First-principles data

reaction Cu(P(CH3)3)(Cp)* → Cu(Cp)* + P(CH3)3* on Al-terminated θ-CuAl2(001) precovered with 6.6 CH3 per nm², surface cell area 1.83 nm²
functional: r²SCAN+rVV10//rev-vdW-DF2
remark: the same calculation in rev-vdW-DF2 missed its lab check on clean surfaces' barriers; the surface itself rearranges; the layer rearranges into a higher form than its reference, and a lower one may exist; it binds differently on the clean surface
transition-state destabilization relative to the clean surface, both energies referenced to the gas (positive = less stable): 1.71 eV

reaction Ir(CH2CHCHCH2)(Cp)* → Ir(CH2CHCCH2)(Cp)* + H* on Ir(211) precovered with 7.7 O per nm², surface cell area 1.82 nm²
functional: rev-vdW-DF2
remark: this method missed its lab check on clean surfaces' barriers; the barrier may be too high, as the path starts above the reactants' lowest state; the clean surface was searched harder than the layer; it binds differently on the clean surface
transition-state destabilization relative to the clean surface, both energies referenced to the gas (positive = less stable): 3.22 eV

reaction Rh(EtCp)(CO)2* + O* → Rh(EtCp)(CO)* + CO2* on Rh(111) precovered with 7.6 O per nm², surface cell area 1.57 nm²
functional: RPBE//rev-vdW-DF2
remark: the layer has a lower arrangement that the search missed; the layer rearranges into a higher form than its reference, and a lower one may exist; the search may have missed a lower arrangement of the layer; the clean surface's cell may differ in width
transition-state destabilization relative to the clean surface, both energies referenced to the gas (positive = less stable): 1.86 eV

reaction MoCp2Cl2* → Mo(cyclo[CCHCHCHCH])CpCl2* + H* on Mo(110) precovered with 9.1 NH per nm², surface cell area 1.75 nm²
functional: r²SCAN+rVV10//rev-vdW-DF2
remark: the same calculation in rev-vdW-DF2 missed its lab check on clean surfaces' barriers; the layer has a lower arrangement that the search missed; the layer rearranges into a higher form than its reference, and a lower one may exist; the barrier may be too low, as DFT didn't follow the whole path; it binds differently on the clean surface
transition-state destabilization relative to the clean surface, both energies referenced to the gas (positive = less stable): 1.24 eV

surface reaction Ru(acac)3(ads) → Ru(acac)2(ads) + acac(ads) on Ru(0001) at an initial O coverage of 5.0 nm⁻², 1.59 nm² cell, acac: acetylacetonate
functional: RPBE//rev-vdW-DF2
remark: the barrier may be far too high, as the path may not begin at the reactant's lowest pose; DFT didn't follow the whole path; the clean surface's value is doubtful
transition-state destabilization relative to the clean surface, both energies referenced to the gas (positive = less stable): 1.54 eV

the reaction Ru(C6H6)(chd)* → Ru(chd)* + C6H6* on Al-terminated RuAl(100) precovered with 14.9 Al per nm², 1.61 nm² cell, chd: 1,3-cyclohexadiene
functional: RPBE//rev-vdW-DF2
remark: the barrier may be too high, as the path starts above the reactants' lowest state; the layer is metastable; DFT didn't follow the whole path; the clean surface's value is doubtful
transition-state destabilization relative to the clean surface, both energies referenced to the gas (positive = less stable): 0.06 eV

the reaction Si2H6* → 2 SiH3* on Ni/Si-terminated NiSi(111) precovered with 1.3 iPr-amd per nm², 1.54 nm² cell, iPr-amd: N,N'-diisopropylacetamidinate
functional: RPBE//rev-vdW-DF2
remark: it binds differently on the clean surface; the clean surface's cell may differ in width
transition-state destabilization relative to the clean surface, both energies referenced to the gas (positive = less stable): 0.43 eV

SiH3CH3(ads) → SiH2CH3(ads) + H(ads) on C54 TiSi2(111) (Si termination, CH3 precoverage 10.3 nm⁻²), surface cell area 1.36 nm²
functional: rev-vdW-DF2
remark: this method missed its lab check on clean surfaces' barriers; the layer has a lower arrangement that the search missed; the barrier may be too high, as the path starts above the reactants' lowest state; the surface itself rearranges; counts from the reactant's rearranged layer; may include a further rebuilding of the surface; it binds differently on the clean surface; the clean surface's value is doubtful
transition-state destabilization relative to the clean surface, both energies referenced to the gas (positive = less stable): 2.42 eV

surface reaction SiH3Cl_ad → SiH2Cl_ad + H_ad on Si-terminated WSi2(112) (tetragonal phase) in the presence of 12.9 coadsorbed O per nm², surface cell area 1.24 nm²
functional: r²SCAN+rVV10//rev-vdW-DF2
remark: the same calculation in rev-vdW-DF2 missed its lab check on clean surfaces' barriers; the surface itself rearranges; may include a further rebuilding of the surface; it binds differently on the clean surface; the clean surface's value is doubtful
transition-state destabilization relative to the clean surface, both energies referenced to the gas (positive = less stable): 0.72 eV

reaction Mo(C6H6)* → Mo(cyclo[CCHCHCHCHCH])* + H* on Si-terminated Mo3Si(110) precovered with 17.7 Si per nm², surface cell area 1.35 nm²
functional: rev-vdW-DF2
remark: this method missed its lab check on clean surfaces' barriers; the barrier may be far too high, as the path may not begin at the reactant's lowest pose; the surface itself rearranges; the search may have missed a lower arrangement of the layer; the barrier may be too low, as DFT didn't follow the whole path; it binds differently on the clean surface
transition-state destabilization relative to the clean surface, both energies referenced to the gas (positive = less stable): 0.11 eV

surface reaction SiF4* → SiF3* + F* on CsCl-type RuSi (110), Ru/Si-terminated, carrying 3.1 Cl per nm² beforehand, surface cell area 0.97 nm²
functional: optB88-vdW//rev-vdW-DF2
remark: the same calculation in rev-vdW-DF2 missed its lab check on clean surfaces' barriers; DFT didn't follow the whole path; it binds differently on the clean surface
transition-state destabilization relative to the clean surface, both energies referenced to the gas (positive = less stable): -0.09 eV

the reaction AlCl3* → AlCl2* + Cl* on Al/Sc-terminated Al3Sc(111) precovered with 2.5 Me-amd per nm², 2.03 nm² cell, Me-amd: N,N'-dimethylacetamidinate
functional: RPBE//rev-vdW-DF2
remark: the saddle has no imaginary mode on a rigid slab; the layer rearranges into a higher form than its reference, and a lower one may exist; the clean surface's cell may differ in width; the top lies below the separated reactants or products
transition-state destabilization relative to the clean surface, both energies referenced to the gas (positive = less stable): 0.57 eV